[SevenNet-0 (machine-learned potential)] orthorhombic Ca3In2Sb4 (Pnnm, #58): shear modulus (Hill average) = 8.58 GPa, Young's modulus (Hill average) = 23.56 GPa
[AM05] half-Heusler TiPtGe (F-43m, #216) (remark: without LO-TO splitting): highest zone-center phonon = 243 cm-1
[PET-OMAD-S (machine-learned potential)] cubic RuRhGa2 (Fm-3m, #225): shear modulus (Hill average) = 94.11 GPa, Young's modulus (Hill average) = 244.4 GPa, elastic constant C11 = 321.6 GPa, elastic constant C12 = 142.8 GPa, elastic constant C44 = 97.38 GPa, Poisson's ratio (Hill average) = 0.299
[WC] rhombohedral InFeO3 (R3c, #161), no spin: density of states within about 0.2 eV of the Fermi level = 1.178 states/eV per atom
[PBE+D4] rhombohedral IGZO (R3m, #160), +0.75% biaxial strain in the (0001) plane: calculated smallest direct gap = 1.075 eV [observed: unstrained InGaZnO4 (R-3m): band gap 3.5 eV (single crystal)]
[PET-OMat-S (machine-learned potential)] Zn2SeTe (C2/m) (remark: doubtful: it includes the strain energy of another functional's geometry): formation energy = -0.27 eV/atom
[r2SCAN] trigonal NaNiTiF6 (P321, #150): magnetic moment = 0.11 μB/atom
[PBE] cubic CoCu (Pm-3m, #221) (remark: doubtful: it includes the strain energy of another functional's geometry): formation energy = 0.30 eV/atom
[RPBE] cubic perovskite lead zirconate (remark: doubtful): hole mass (harmonic mean over directions) = 1.711 m_e
[r2SCAN] monoclinic PdNi3Ge2Si2 (Pm, #6): volume = 13.3 Å³/atom
[LDA] orthorhombic In4P3Sb (Amm2, #38), -1.2% uniaxial strain along [010]: energy relative to the unstrained cell = 1.005 meV/atom, uniaxial stress, positive in tension = -0.997 GPa
[r2SCAN] bismuth selenide, sheet (remark: doubtful: it includes the strain energy of another functional's geometry): formation energy = -0.42 eV/atom